GaIn3Se2S2 (P3m1), neutral In vacancy (site 2 of 3), under +1.5% of biaxial strain in the (0001) plane, 32-atom cell
functional: PBE+D3(BJ)
mean outward shift of the defect site's first shell of neighbours: -0.775 Å
largest shift of a host atom: 1.347 Å

intermetallic Li2NiIn (F-43m), neutral Ni vacancy, 32-atom cell
functional: r²SCAN
density of states within about 0.4 eV of the Fermi level: 0.412 states/eV per atom

Zr2Hf2C3N (R-3m), neutral C vacancy (next to 6 Zr), 32-atom cell
functional: GGA-PBEsol
density of states within about 0.4 eV of the Fermi level: 0.220 states/eV per atom

intermetallic PdAu (R-3m), Pt substituting for Au, under +1% of biaxial strain in the (0001) plane ({111} on the underlying cubic axes), 12.5% Pt
functional: GGA-PBEsol
remark: doubtful
density of states within about 0.4 eV of the Fermi level: 0.825 states/eV per atom